Calculated properties

orthorhombic Ti2CN (Cmmm, no. 65), +4.5% shear, axes [100] and [010] by LDA => electronic density of states near the Fermi level (within about 0.4 eV) 0.311 states/eV per atom
cubic Cr3PtN (Pm-3m, no. 221), +2.4% isotropic strain within the (111) plane by MACE-MPA-0 (machine-learned potential) => elastic strain energy 10.51 meV atom⁻¹, average in-plane stress (tensile positive) 5.973 GPa
BaCoFeAs2 (I-4m2) by PBEsol => electronic density of states near the Fermi level (within about 0.2 eV) 0.555 states/eV per atom
cubic MoIrSi (F-43m, no. 216), in the MoCoSi lattice by PBE => electronic density of states near the Fermi level (within about 0.2 eV) 0.616 states/eV per atom